Simulation summary

monoclinic Mg2Sn2Se3Te (No. 8), -1% (100) biaxial strain; DFT-PBEsol; E_strain: 1.162 meV/atom; ⟨σ_∥⟩ (tension positive): -0.762 GPa
orthorhombic Ba2Sr3Pd (No. 71), -0.8% (001) biaxial strain; DFT-r2SCAN; cell volume per atom: 50.5 Å³/atom